Computed values

A surface Mg atom (bonded to 5 O, and to Cl of the adsorbate; 0.1 Å above the adsorbate-free surface's top heavy atom; one of 4 alike) beside intact adsorbed ZrCl4 on bare (100) face of MgO (surface concentration Γ = 0.71 nm⁻²) was studied in HSE06 ΔSCF on r²SCAN+rVV10 geometries (remark: its lab check passed, but had no case like this; its calibration, in a metal, may not carry over; a bond of the surface opens), where its Mg 2p3/2 binding energy (referenced to the vacuum level of the adsorbate-free surface, calibrated to one measured line) equals 54.09 eV.